{"formula": "hydroxylated hexagonal La2O3(0001) with a surface OH concentration of 10.0 × 10¹⁴ cm⁻²", "case": "reaction O-H* + Ta(NtBu)(NEt2)3 → O-Ta(NtBu)(NEt2)2* + HNEt2 (first ligand exchange), 1.20 nm² surface cell", "xc": "r2SCAN+rVV10", "Ta-O bond length of the newly formed bond in the product [Å]": 1.86}
{"formula": "α-cristobalite SiO2(101) surface with a single-silanol density of 4.9 nm⁻²", "case": "reaction O-TaCl4* + H2O → O-TaCl3(OH)* + HCl (co-reactant's ligand exchange; following O-H* + TaCl5 → O-TaCl4* + HCl; the grafted Ta is bonded to one O and one OH of the surface), 1.63 nm² surface cell", "xc": "r2SCAN+rVV10", "Ta-O bond length of the newly formed bond in the product [Å]": 1.83, "H-O bond length of the newly formed bond in the product [Å]": 0.96}